Relaxed structures from a DFT study of the reaction N-H* + N-Ta(NH2)4* → (N)2Ta(NH2)3* + NH3 (condensation; following N-H* + TaCl5 → N-TaCl4* + HCl and then N-TaCl4* + NH3 → N-TaCl3(NH2)* + HCl and then N-TaCl3(NH2)* + NH3 → N-TaCl2(NH2)2* + HCl and then N-TaCl2(NH2)2* + NH3 → N-TaCl(NH2)3* + HCl and then N-TaCl(NH2)3* + NH3 → N-Ta(NH2)4* + HCl; the grafted Ta is bonded to one NH of the surface) on β-Si3N4(0001) with 6.0 NH2 and 6.0 NH per nm²

They can include metastable forms, forms that only their symmetry keeps from distorting, and reference structures, such as a clean host or a free molecule. Many lattices were held, and may come from another functional. Learned potentials proposed many of the starting structures, and made any amorphous part.

A slab (49 H, 72 N, 45 Si and 1 Ta atoms), relaxed in r2SCAN+rVV10 with the first 60 atoms held:
167
Lattice="13.1581 0 0 -6.5791 11.3953 0 0 0 25" pbc="T T F"
H 10.907 0.976 6
H 6.859 1.361 6
H 1.971 1.461 6
H 4.328 4.775 6
H 0.28 5.159 6
H 8.55 5.26 6
H -2.251 8.573 6
H 6.859 8.958 6
H 1.971 9.058 6
H 4.546 1.866 6.36
H -0.657 2.727 6.36
H 9.268 3.005 6.359
H -2.033 5.664 6.36
H 5.922 6.525 6.36
H 2.69 6.803 6.359
H 4.546 9.463 6.36
H -0.657 10.323 6.36
H -3.89 10.602 6.359
N 8.772 0 7.197
Si 10.487 0.212 7.197
Si 7.731 1.378 7.197
Si 1.52 2.207 7.197
N -0.203 2.392 7.197
N 4.609 2.426 7.197
N 8.752 2.779 7.197
N 2.193 3.798 7.197
Si 3.908 4.011 7.197
Si 1.152 5.177 7.197
Si 8.099 6.006 7.197
N -1.97 6.225 7.197
N 6.376 6.19 7.197
N 2.173 6.577 7.197
N -4.386 7.597 7.197
Si -2.672 7.809 7.197
Si 7.731 8.975 7.197
Si 1.52 9.804 7.197
N -0.203 9.989 7.197
N 4.609 10.023 7.197
N -4.406 10.375 7.197
N 4.386 0 8.649
N 10.985 1.02 8.649
N 1.97 1.372 8.649
N 6.782 1.406 8.649
Si 5.059 1.591 8.649
Si -1.152 2.42 8.649
Si 9.251 3.586 8.649
N -2.193 3.798 8.649
N 4.406 4.818 8.649
N 0.203 5.205 8.649
N 8.549 5.171 8.649
Si -1.52 5.39 8.649
Si 5.427 6.218 8.649
Si 2.672 7.384 8.649
N 4.386 7.597 8.649
N -2.173 8.617 8.649
N 1.97 8.969 8.649
N 6.782 9.003 8.649
Si 5.059 9.188 8.649
Si -1.152 10.017 8.649
Si -3.908 11.183 8.649
Si 10.487 0.202 10.096
Si 7.736 1.393 10.104
Si 1.505 2.207 10.104
N -0.221 2.391 10.098
N 4.62 2.413 10.094
N 8.759 2.792 10.093
N 2.19 3.798 10.129
Si 3.911 3.997 10.101
Si 1.158 5.19 10.105
Si 8.083 6.005 10.102
N -1.961 6.212 10.094
N 6.358 6.185 10.095
N 2.177 6.594 10.099
N -4.384 7.593 10.126
Si -2.666 7.796 10.1
Si 7.744 8.984 10.097
Si 1.502 9.802 10.107
N -0.222 9.986 10.099
N 4.617 10.015 10.083
N -4.398 10.39 10.095
N 2.189 11.394 10.151
N 10.966 1.025 11.542
N 6.799 8.999 11.543
Si 5.083 9.175 11.527
N 1.943 1.377 11.56
N 6.797 1.415 11.557
Si 5.071 1.586 11.558
Si -1.165 2.415 11.559
Si 9.25 3.602 11.552
N -2.192 3.804 11.647
N 4.395 4.807 11.553
N 0.213 5.219 11.558
N 8.53 5.172 11.555
Si -1.505 5.39 11.557
Si 5.411 6.202 11.555
Si 2.664 7.401 11.565
N 4.384 7.596 11.646
N -2.176 8.598 11.556
N 1.954 8.978 11.563
Si -1.169 9.999 11.559
Si -3.918 11.2 11.561
N -2.195 11.393 11.655
N 4.528 2.461 12.918
N 8.761 2.714 12.924
N 6.416 6.206 12.937
N -2.021 6.254 12.937
N -0.165 9.987 12.948
N 4.591 10.075 12.875
N -4.419 10.321 12.938
Si 10.502 0.243 13.003
Si 7.695 1.388 13.04
Si 1.517 2.206 13.027
N -0.186 2.375 12.957
Si 3.869 4.032 13.012
Si 1.127 5.174 13.031
Si 8.111 6 13.019
N 2.151 6.546 12.953
Si -2.692 7.822 13.019
Si 7.712 8.956 13.016
Si 1.524 9.761 13.05
N 2.166 3.803 13.181
N 8.762 7.592 13.181
N 2.176 11.388 13.277
H 4.13 1.826 13.61
H -2.427 5.616 13.623
H 6.078 6.889 13.617
H 4.306 9.449 13.624
H -3.671 10.285 13.631
H -0.514 10.654 13.636
H 9.472 2.71 13.654
H -0.547 3.005 13.674
H 2.887 6.521 13.659
N 2.096 1.381 14.432
N 6.691 1.399 14.404
N 4.321 4.926 14.423
N 0.125 5.095 14.436
N 8.669 5.166 14.426
N -2.255 8.721 14.431
N 6.714 8.869 14.424
H 5.995 2.117 14.52
H 5.309 5.114 14.541
N 2.139 9.216 14.541
H 1.763 0.437 14.575
N 10.7 0.839 14.583
H 8.329 4.227 14.589
H -0.522 5.857 14.585
H -1.27 8.901 14.573
H 6.073 9.617 14.654
H 11.625 1.039 14.947
H 1.964 8.286 14.897
H 6.889 0.836 15.229
H 2.033 1.923 15.284
H 3.911 4.575 15.28
H 0.627 4.871 15.285
H 8.632 5.716 15.275
H -2.698 8.398 15.281
H 7.204 8.56 15.254
Ta 2.813 10.913 15.567
H 4.184 8.641 16.056
H 0.337 10.086 16.344
N 4.084 9.601 16.354
N 0.982 10.853 16.473
N 9.734 0.752 17.129
H 10.351 1.549 17.056
H 7.269 0.045 17.242
H 4.622 9.795 17.185
H 9.399 0.654 18.077

A slab (49 H, 72 N, 45 Si and 1 Ta atoms), relaxed in r2SCAN+rVV10 with the first 60 atoms held:
167
Lattice="13.1581 0 0 -6.5791 11.3953 0 0 0 25" pbc="T T F"
H 10.907 0.976 6
H 6.859 1.361 6
H 1.971 1.461 6
H 4.328 4.775 6
H 0.28 5.159 6
H 8.55 5.26 6
H -2.251 8.573 6
H 6.859 8.958 6
H 1.971 9.058 6
H 4.546 1.866 6.36
H -0.657 2.727 6.36
H 9.268 3.005 6.359
H -2.033 5.664 6.36
H 5.922 6.525 6.36
H 2.69 6.803 6.359
H 4.546 9.463 6.36
H -0.657 10.323 6.36
H -3.89 10.602 6.359
N 8.772 0 7.197
Si 10.487 0.212 7.197
Si 7.731 1.378 7.197
Si 1.52 2.207 7.197
N -0.203 2.392 7.197
N 4.609 2.426 7.197
N 8.752 2.779 7.197
N 2.193 3.798 7.197
Si 3.908 4.011 7.197
Si 1.152 5.177 7.197
Si 8.099 6.006 7.197
N -1.97 6.225 7.197
N 6.376 6.19 7.197
N 2.173 6.577 7.197
N -4.386 7.597 7.197
Si -2.672 7.809 7.197
Si 7.731 8.975 7.197
Si 1.52 9.804 7.197
N -0.203 9.989 7.197
N 4.609 10.023 7.197
N -4.406 10.375 7.197
N 4.386 0 8.649
N 10.985 1.02 8.649
N 1.97 1.372 8.649
N 6.782 1.406 8.649
Si 5.059 1.591 8.649
Si -1.152 2.42 8.649
Si 9.251 3.586 8.649
N -2.193 3.798 8.649
N 4.406 4.818 8.649
N 0.203 5.205 8.649
N 8.549 5.171 8.649
Si -1.52 5.39 8.649
Si 5.427 6.218 8.649
Si 2.672 7.384 8.649
N 4.386 7.597 8.649
N -2.173 8.617 8.649
N 1.97 8.969 8.649
N 6.782 9.003 8.649
Si 5.059 9.188 8.649
Si -1.152 10.017 8.649
Si -3.908 11.183 8.649
N 8.774 0.002 10.108
Si 10.491 0.205 10.1
Si 7.738 1.385 10.104
Si 1.505 2.209 10.099
N -0.221 2.386 10.098
N 4.617 2.413 10.098
N 8.758 2.794 10.093
N 2.189 3.795 10.108
Si 3.907 3.998 10.099
Si 1.157 5.183 10.097
Si 8.08 6.008 10.096
N -1.961 6.219 10.098
N 6.357 6.182 10.096
N 2.183 6.583 10.1
N 8.769 7.596 10.119
Si -2.672 7.802 10.086
Si 7.732 8.983 10.097
Si 1.51 9.807 10.099
N -0.22 9.986 10.122
N 4.619 10.016 10.09
N -4.399 10.385 10.1
Si 9.253 3.612 11.542
N 0.209 5.183 11.541
N 8.536 5.185 11.549
N -2.208 8.626 11.536
N 1.993 8.992 11.542
N 6.778 8.979 11.539
Si 5.062 9.175 11.539
N 10.987 1.005 11.557
N 1.96 1.385 11.558
N 6.8 1.401 11.56
Si 5.083 1.585 11.557
Si -1.166 2.408 11.561
N 4.382 4.809 11.55
Si -1.494 5.394 11.558
Si 5.399 6.199 11.551
Si 2.661 7.399 11.564
N 4.383 7.593 11.634
Si -1.147 10.005 11.617
Si -3.906 11.204 11.552
N 4.391 0 11.651
N -2.189 3.81 11.656
N 4.571 2.469 12.925
N 8.754 2.756 12.918
N 6.401 6.192 12.94
Si -2.736 7.81 12.938
N 4.564 10.058 12.92
N -4.456 10.351 12.937
Si 10.45 0.226 13.017
Si 7.732 1.393 13.036
Si 1.534 2.242 13.001
N -0.17 2.406 12.959
Si 3.892 4.031 13.031
Si 1.145 5.182 13.008
Si 8.093 5.995 13.008
N -1.99 6.288 12.953
N 2.124 6.571 12.958
Si 7.692 8.974 13.005
Si 1.51 9.819 12.988
N 8.75 0.007 13.103
N 2.189 3.821 13.103
N 8.732 7.597 13.144
N -0.205 9.918 13.051
H 9.473 2.772 13.636
H -0.477 3.141 13.602
H 6.047 6.845 13.638
H 4.505 1.881 13.747
H -2.356 5.649 13.659
H 1.955 7.247 13.719
H 4.344 9.432 13.687
H -4.467 10.994 13.734
H -2.798 9.729 14.012
N -2.339 8.861 14.323
N 0.174 5.066 14.432
N 8.675 5.203 14.434
N 6.728 8.941 14.44
N 10.88 0.999 14.485
N 1.971 1.385 14.47
N 6.94 1.6 14.537
N 4.373 4.701 14.539
N 1.641 8.959 14.46
H 11.73 1.526 14.594
H 6.399 2.455 14.6
H 8.356 4.257 14.601
H 5.346 4.982 14.578
H 6.145 9.746 14.63
H -0.281 5.925 14.725
H 3.803 5.481 14.846
H 6.377 0.84 14.909
H 1.161 1.082 15
H 2.567 1.924 15.087
H -2.889 8.567 15.128
H 2.429 9.062 15.085
Ta -0.318 9.396 15.098
H 10.169 1.196 15.173
H 0.73 4.717 15.207
H 8.588 5.761 15.275
H 7.226 8.653 15.273
H -2.516 11.036 15.555
N -1.551 10.871 15.82
H -1.545 7.044 15.903
N -0.743 7.649 16.005
H 5.301 0.17 16.502
N 0.768 10.117 16.633
H 1.758 10.313 16.603
H -0.156 7.324 16.761
H 0.367 10.522 17.469

A slab (49 H, 72 N, 45 Si and 1 Ta atoms), relaxed in r2SCAN+rVV10 with the first 60 atoms held:
167
Lattice="13.1581 0 0 -6.5791 11.3953 0 0 0 25" pbc="T T F"
H 10.907 0.976 6
H 6.859 1.361 6
H 1.971 1.461 6
H 4.328 4.775 6
H 0.28 5.159 6
H 8.55 5.26 6
H -2.251 8.573 6
H 6.859 8.958 6
H 1.971 9.058 6
H 4.546 1.866 6.36
H -0.657 2.727 6.36
H 9.268 3.005 6.359
H -2.033 5.664 6.36
H 5.922 6.525 6.36
H 2.69 6.803 6.359
H 4.546 9.463 6.36
H -0.657 10.323 6.36
H -3.89 10.602 6.359
N 8.772 0 7.197
Si 10.487 0.212 7.197
Si 7.731 1.378 7.197
Si 1.52 2.207 7.197
N -0.203 2.392 7.197
N 4.609 2.426 7.197
N 8.752 2.779 7.197
N 2.193 3.798 7.197
Si 3.908 4.011 7.197
Si 1.152 5.177 7.197
Si 8.099 6.006 7.197
N -1.97 6.225 7.197
N 6.376 6.19 7.197
N 2.173 6.577 7.197
N -4.386 7.597 7.197
Si -2.672 7.809 7.197
Si 7.731 8.975 7.197
Si 1.52 9.804 7.197
N -0.203 9.989 7.197
N 4.609 10.023 7.197
N -4.406 10.375 7.197
N 4.386 0 8.649
N 10.985 1.02 8.649
N 1.97 1.372 8.649
N 6.782 1.406 8.649
Si 5.059 1.591 8.649
Si -1.152 2.42 8.649
Si 9.251 3.586 8.649
N -2.193 3.798 8.649
N 4.406 4.818 8.649
N 0.203 5.205 8.649
N 8.549 5.171 8.649
Si -1.52 5.39 8.649
Si 5.427 6.218 8.649
Si 2.672 7.384 8.649
N 4.386 7.597 8.649
N -2.173 8.617 8.649
N 1.97 8.969 8.649
N 6.782 9.003 8.649
Si 5.059 9.188 8.649
Si -1.152 10.017 8.649
Si -3.908 11.183 8.649
Si 10.487 0.202 10.096
Si 7.736 1.393 10.104
Si 1.505 2.207 10.104
N -0.221 2.391 10.098
N 4.62 2.413 10.094
N 8.759 2.792 10.093
N 2.19 3.798 10.129
Si 3.911 3.997 10.1
Si 1.158 5.19 10.105
Si 8.084 6.004 10.102
N -1.961 6.213 10.094
N 6.358 6.186 10.095
N 2.178 6.594 10.099
N -4.384 7.593 10.125
Si -2.666 7.796 10.1
Si 7.744 8.984 10.097
Si 1.502 9.802 10.107
N -0.222 9.985 10.098
N 4.617 10.015 10.084
N -4.398 10.39 10.095
N 2.189 11.394 10.15
N 10.965 1.025 11.542
N 6.799 8.999 11.543
Si 5.084 9.175 11.527
N 1.943 1.378 11.56
N 6.797 1.414 11.557
Si 5.072 1.586 11.558
Si -1.165 2.415 11.559
Si 9.25 3.602 11.552
N -2.192 3.805 11.647
N 4.394 4.807 11.553
N 0.213 5.219 11.557
N 8.53 5.172 11.554
Si -1.504 5.391 11.557
Si 5.411 6.202 11.555
Si 2.664 7.401 11.565
N 4.385 7.596 11.646
N -2.178 8.598 11.556
N 1.954 8.978 11.564
Si -1.17 9.999 11.559
Si -3.918 11.2 11.561
N -2.195 11.393 11.654
N 4.529 2.462 12.917
N 8.761 2.714 12.924
N 6.416 6.204 12.936
N -2.019 6.254 12.936
N -0.166 9.985 12.947
N 4.593 10.075 12.876
N -4.42 10.321 12.938
Si 10.502 0.243 13.003
Si 7.696 1.388 13.041
Si 1.517 2.206 13.027
N -0.186 2.375 12.958
Si 3.87 4.032 13.012
Si 1.127 5.174 13.031
Si 8.111 6 13.019
N 2.151 6.546 12.953
Si -2.692 7.822 13.019
Si 7.713 8.956 13.017
Si 1.523 9.762 13.05
N 2.166 3.803 13.181
N 8.763 7.592 13.181
N 2.176 11.387 13.276
H 4.134 1.827 13.612
H -2.421 5.617 13.625
H 6.075 6.883 13.618
H 4.318 9.451 13.629
H -3.672 10.287 13.632
H -0.519 10.645 13.64
H 9.47 2.713 13.655
H -0.547 3.006 13.674
H 2.887 6.522 13.658
N 2.096 1.382 14.432
N 6.694 1.403 14.406
N 4.321 4.926 14.424
N 0.127 5.097 14.436
N 8.669 5.167 14.427
N -2.255 8.719 14.432
N 6.716 8.87 14.425
H 6 2.123 14.522
H 5.309 5.108 14.548
N 2.133 9.218 14.544
H 1.761 0.44 14.58
N 10.699 0.837 14.585
H 8.327 4.229 14.593
H -0.517 5.861 14.589
H -1.27 8.888 14.585
H 6.08 9.622 14.66
H 11.622 1.045 14.949
H 1.962 8.286 14.897
H 6.892 0.843 15.232
H 2.04 1.927 15.283
H 3.903 4.582 15.279
H 0.629 4.866 15.284
H 8.641 5.718 15.275
H -2.711 8.405 15.279
H 7.204 8.552 15.252
Ta 2.816 10.91 15.569
H 4.181 8.63 16.037
N 4.082 9.586 16.347
H 0.337 10.1 16.354
N 0.989 10.862 16.482
N 9.757 0.737 17.136
H 10.385 1.526 17.064
H 4.634 9.776 17.17
H 7.288 0.051 17.257
H 9.432 0.635 18.088

A slab (49 H, 72 N, 45 Si and 1 Ta atoms), relaxed in r2SCAN+rVV10 with the first 60 atoms held:
167
Lattice="13.1581 0 0 -6.5791 11.3953 0 0 0 25" pbc="T T F"
H 10.907 0.976 6
H 6.859 1.361 6
H 1.971 1.461 6
H 4.328 4.775 6
H 0.28 5.159 6
H 8.55 5.26 6
H -2.251 8.573 6
H 6.859 8.958 6
H 1.971 9.058 6
H 4.546 1.866 6.36
H -0.657 2.727 6.36
H 9.268 3.005 6.359
H -2.033 5.664 6.36
H 5.922 6.525 6.36
H 2.69 6.803 6.359
H 4.546 9.463 6.36
H -0.657 10.323 6.36
H -3.89 10.602 6.359
N 8.772 0 7.197
Si 10.487 0.212 7.197
Si 7.731 1.378 7.197
Si 1.52 2.207 7.197
N -0.203 2.392 7.197
N 4.609 2.426 7.197
N 8.752 2.779 7.197
N 2.193 3.798 7.197
Si 3.908 4.011 7.197
Si 1.152 5.177 7.197
Si 8.099 6.006 7.197
N -1.97 6.225 7.197
N 6.376 6.19 7.197
N 2.173 6.577 7.197
N -4.386 7.597 7.197
Si -2.672 7.809 7.197
Si 7.731 8.975 7.197
Si 1.52 9.804 7.197
N -0.203 9.989 7.197
N 4.609 10.023 7.197
N -4.406 10.375 7.197
N 4.386 0 8.649
N 10.985 1.02 8.649
N 1.97 1.372 8.649
N 6.782 1.406 8.649
Si 5.059 1.591 8.649
Si -1.152 2.42 8.649
Si 9.251 3.586 8.649
N -2.193 3.798 8.649
N 4.406 4.818 8.649
N 0.203 5.205 8.649
N 8.549 5.171 8.649
Si -1.52 5.39 8.649
Si 5.427 6.218 8.649
Si 2.672 7.384 8.649
N 4.386 7.597 8.649
N -2.173 8.617 8.649
N 1.97 8.969 8.649
N 6.782 9.003 8.649
Si 5.059 9.188 8.649
Si -1.152 10.017 8.649
Si -3.908 11.183 8.649
Si 10.487 0.202 10.096
Si 7.736 1.393 10.104
Si 1.505 2.207 10.104
N -0.221 2.392 10.098
N 4.62 2.413 10.094
N 8.759 2.792 10.093
N 2.19 3.798 10.13
Si 3.911 3.997 10.101
Si 1.158 5.19 10.105
Si 8.084 6.005 10.102
N -1.961 6.212 10.093
N 6.358 6.186 10.095
N 2.178 6.594 10.099
N -4.384 7.593 10.125
Si -2.666 7.796 10.1
Si 7.744 8.984 10.097
Si 1.503 9.802 10.107
N -0.222 9.985 10.099
N 4.617 10.015 10.083
N -4.398 10.39 10.095
N 2.189 11.394 10.15
N 10.966 1.025 11.542
N 6.799 8.999 11.544
Si 5.084 9.176 11.527
N 1.943 1.377 11.56
N 6.797 1.414 11.557
Si 5.072 1.586 11.558
Si -1.165 2.415 11.559
Si 9.251 3.602 11.552
N -2.192 3.805 11.646
N 4.395 4.808 11.553
N 0.213 5.22 11.558
N 8.53 5.172 11.555
Si -1.504 5.391 11.556
Si 5.412 6.202 11.555
Si 2.665 7.401 11.564
N 4.386 7.596 11.646
N -2.177 8.598 11.556
N 1.955 8.978 11.563
Si -1.168 9.999 11.559
Si -3.918 11.199 11.561
N -2.195 11.392 11.655
N 4.527 2.461 12.917
N 8.762 2.714 12.923
N 6.416 6.205 12.937
N -2.02 6.254 12.936
N -0.163 9.985 12.947
N 4.592 10.076 12.876
N -4.418 10.32 12.938
Si 10.503 0.244 13.003
Si 7.695 1.39 13.041
Si 1.517 2.206 13.027
N -0.186 2.376 12.958
Si 3.869 4.032 13.011
Si 1.128 5.175 13.03
Si 8.112 6 13.019
N 2.153 6.545 12.952
Si -2.692 7.822 13.019
Si 7.713 8.956 13.017
Si 1.526 9.761 13.049
N 2.166 3.803 13.181
N 8.763 7.592 13.182
N 2.175 11.388 13.278
H 4.131 1.827 13.611
H -2.423 5.616 13.624
H 6.077 6.887 13.618
H 4.308 9.45 13.625
H -3.669 10.284 13.631
H -0.515 10.646 13.639
H 9.469 2.713 13.656
H -0.548 3.005 13.675
H 2.889 6.519 13.657
N 2.096 1.381 14.432
N 6.696 1.409 14.407
N 4.321 4.925 14.423
N 0.127 5.101 14.436
N 8.669 5.166 14.427
N -2.252 8.721 14.431
N 6.715 8.872 14.424
H 5.995 2.123 14.518
H 5.309 5.111 14.542
N 2.142 9.216 14.54
H 1.765 0.435 14.573
N 10.697 0.84 14.584
H 8.326 4.229 14.594
H -0.518 5.865 14.582
H -1.267 8.896 14.574
H 6.078 9.624 14.652
H 1.975 8.284 14.894
H 11.62 1.042 14.952
H 6.879 0.835 15.227
H 2.025 1.922 15.284
H 3.911 4.571 15.278
H 0.633 4.885 15.286
H 8.642 5.718 15.275
H -2.699 8.403 15.281
H 7.203 8.561 15.254
Ta 2.807 10.916 15.566
H 4.19 8.652 16.06
H 0.335 10.074 16.338
N 4.078 9.61 16.36
N 0.971 10.85 16.464
H 10.341 1.557 17.045
N 9.72 0.764 17.123
H 7.255 0.035 17.237
H 4.627 9.815 17.182
H 9.382 0.677 18.072
